Simulation summary

amorphous SiO2 (4.1 F nm⁻²), etch step (*O)3SiF + Cl2(g) → (*O)2SiClF + *OCl (Cl2 breaking the Si-O back bond), at a site where one Si atom starts bonded to F at 1.56, O at 1.61, O at 1.62, O at 1.63 Å, 1.45 nm² cell
functional: HSE06-D3(BJ)//r2SCAN+rVV10
remark: r2SCAN+rVV10 missed its lab check on barriers; a lower path may exist; a spin crossing wasn't calculated; one patch of a glass that a learned potential made; one site of one small amorphous model; the surface is metastable, as it has a lower form
Ea from the adsorbed state: 3.75 eV
transition state energy with respect to the separated reactants: 3.36 eV
reverse activation energy: 3.15 eV
overall energy barrier (largest energy rise from any state to any later state): 3.75 eV